Crystal  Symmetry  Method  Remark  Highest zone-center phonon frequency [cm-1]
Al4Mo3  I4/mmm  PET-OMat-S (machine-learned potential)  without LO-TO splitting  340
In2N3Ti  Cmmm  DFT-PBEsol  without LO-TO splitting  559